Computed values

r2SCAN gives an In atom (with a share of the trapped electrons; neighbours O at 2.13, 2.14 and 2.29 Å; nearest metal In at 2.92 Å; 2.65 Å from the defect) at interstitial H (charge -1; as a hydroxyl; nearest metals Zn at 2.4 Å, Ga at 2.6 Å, In at 2.6 Å, In at 2.7 Å and Ga at 2.9 Å) in amorphous InGaZnO4 of low density (5.24 g/cm³) (remark: a learned potential made the glass; metals trap two of the electrons, and in HSE06 such forms are almost never as stable as charge +1) a gain of s electrons in the atom's sphere (relative to the same atom without the defect) of 0.22.